GGA-PBEsol gives NbAl3 [I4/mmm] (D022 structure, under a constant hydrostatic pressure of 8 GPa, in tension along [001], other stresses relaxed, stress and strain counted from the hydrostatic state) a tensile stress (true) at 1% extension of 3.06 GPa, a tensile stress (true) at 2.5% extension of 7.48 GPa, a tensile stress (true) at 5% extension of 14.3 GPa, a tensile stress (true) at 7.5% extension of 20.4 GPa, a tensile stress (true) at 10% extension of 25.6 GPa and a tensile stress (true) at 12.5% extension of 29.9 GPa.

RPBE predicts that an ordered substitutional alloy with Sb occupying 1/16 of the Ru sites in Ru [No. 194] (electrically neutral P-6m2 cell of Ru15Sb, tensile test along [0001], fully relaxed apart from the imposed strain) has a tensile stress (true) at 11.1% extension of 29.6 GPa, a tensile stress (true) at 12.5% extension of 28.9 GPa and a tensile stress (true) at 15% extension of 27.6 GPa.

GGA-PBEsol gives BeTe [No. 216] ([111] tensile deformation with full transverse and shear relaxation) a tensile stress (true) at 1% extension of 1.17 GPa, a tensile stress (true) at 2.5% extension of 2.84 GPa, a tensile stress (true) at 5% extension of 5.41 GPa, a tensile stress (true) at 7.5% extension of 7.64 GPa, a tensile stress (true) at 10% extension of 9.42 GPa and a tensile stress (true) at 12.5% extension of 10.6 GPa.

GGA-PBEsol gives AlMo3 [No. 223] (Cr3Si structure, under uniaxial tensile stress along [111]) a tensile stress (true) at 15% extension of 30.2 GPa, a tensile stress (true) at 17.5% extension of 32.4 GPa, a tensile stress (true) at 20% extension of 33.7 GPa, a tensile stress (true) at 21.3% extension of 33.8 GPa, a tensile stress (true) at 22.5% extension of 33.7 GPa and a tensile stress (true) at 25% extension of 32.5 GPa.

GGA-PBEsol gives an ordered substitutional alloy with N occupying 1/8 of the As sites in GaAs [No. 216] (electrically neutral F-43m cell of Ga8As7N, tensile test along [111], fully relaxed apart from the imposed strain) (remark: the structure may change to another form before the highest stress) a tensile stress (true) at 8.1% extension of 5.24 GPa, a tensile stress (true) at 10.6% extension of 6.85 GPa, a tensile stress (true) at 13.1% extension of 8.35 GPa, a tensile stress (true) at 15.6% extension of 9.50 GPa, a tensile stress (true) at 18.1% extension of 10.2 GPa and a tensile stress (true) at 19.5% extension of 10.4 GPa.

RPBE predicts that NbC [No. 225] ([110] tensile deformation with full transverse and shear relaxation) (remark: past the first instability in r2SCAN) has a tensile stress (true) at 40% extension of 54.5 GPa, a tensile stress (true) at 42.5% extension of 53.9 GPa and a tensile stress (true) at 45% extension of 53.0 GPa.

RPBE predicts that Rh [No. 225] (stretched along [111] with all other stress components relaxed to a constant 4 GPa hydrostatic pressure, stress and strain in excess of their hydrostatic values) (remark: past the first instability in r2SCAN) has a tensile stress (true) at 10% extension of 30.3 GPa, a tensile stress (true) at 12.5% extension of 33.7 GPa, a tensile stress (true) at 15% extension of 35.9 GPa, a tensile stress (true) at 17.5% extension of 37.3 GPa, a tensile stress (true) at 20% extension of 38.0 GPa and a tensile stress (true) at 22.5% extension of 38.0 GPa.

GGA-PBEsol gives TaN [No. 189] (ε phase, uniaxial tension along [2-1-10], other stresses relaxed) a tensile stress (true) at 1% extension of 4.46 GPa, a tensile stress (true) at 2.5% extension of 10.9 GPa, a tensile stress (true) at 5% extension of 21.1 GPa, a tensile stress (true) at 7.5% extension of 30.3 GPa, a tensile stress (true) at 10% extension of 38.7 GPa and a tensile stress (true) at 12.5% extension of 45.9 GPa.

RPBE gives Y2O3 [No. 206] (bixbyite-type, [110] tensile loading, all other stress components relaxed) a tensile stress (true) at 1% extension of 1.59 GPa, a tensile stress (true) at 2.5% extension of 3.84 GPa, a tensile stress (true) at 5% extension of 7.26 GPa, a tensile stress (true) at 7.5% extension of 10.2 GPa, a tensile stress (true) at 10% extension of 12.6 GPa and a tensile stress (true) at 12.5% extension of 14.4 GPa.

GGA-PBEsol gives AlAs [No. 216] ([211] tensile deformation with full transverse and shear relaxation) a tensile stress (true) at 15% extension of 13.3 GPa, a tensile stress (true) at 17.5% extension of 14.4 GPa, a tensile stress (true) at 20% extension of 14.9 GPa, a tensile stress (true) at 22.5% extension of 14.8 GPa and a tensile stress (true) at 25% extension of 14.0 GPa.

r2SCAN meta-GGA predicts that TaC [No. 225] ([110] tensile deformation with full transverse and shear relaxation) (remark: past the first instability in r2SCAN) has a tensile stress (true) at 25% extension of 58.1 GPa, a tensile stress (true) at 27.5% extension of 59.6 GPa, a tensile stress (true) at 30% extension of 61.3 GPa, a tensile stress (true) at 32.5% extension of 62.6 GPa, a tensile stress (true) at 35% extension of 63.2 GPa and a tensile stress (true) at 37.5% extension of 63.4 GPa.

GGA-PBEsol predicts that an ordered alloy with Ge on 1 of 16 Cu sites in Cu [Fm-3m] (neutral Cu15Ge cell of symmetry Im-3m, in tension along [110], other stresses relaxed) has a tensile stress (true) at 1% extension of 1.40 GPa, a tensile stress (true) at 2.5% extension of 3.00 GPa, a tensile stress (true) at 5% extension of 4.61 GPa, a tensile stress (true) at 6.2% extension of 4.96 GPa, a tensile stress (true) at 7.1% extension of 5.02 GPa and a tensile stress (true) at 7.5% extension of 5.04 GPa.